When CuLaSb2 (P4/nmm) is calculated with r2SCAN+rVV10, the magnetic moment is 0.00 μ_B/atom. When BiLaOSe2 (P2_1/m) is calculated with r2SCAN+rVV10, the magnetic moment is 0.00 μ_B/atom. We ran r2SCAN meta-GGA on SnRuSc (P-62m) and found that its magnetic moment is 0.04 μ_B/atom. We ran r2SCAN meta-GGA on ordered Sr0.5Ca0.5HfO3 (I-42m) and found that its magnetic moment is 0.00 μ_B/atom.